Simulation summary

r2SCAN+rVV10 predicts that chlorotrimethylsilane adsorbed on methylated amorphous SiO2 (a model of SiOCH), with 2.8 Si-CH3 and 1.4 OH per nm² (1.45 nm² cell) (remark: one patch of a glass that a learned potential made; the slab may have a lower form) has a change in surface dipole moment per simulation cell upon adsorption (positive when its positive end faces outward) of 0.11 e Å, a zero-point energy correction to the adsorption energy of 0.02 eV and an entropy change upon adsorption within the harmonic approximation, T = 250 °C, p = 1 bar of -156 J/(mol K).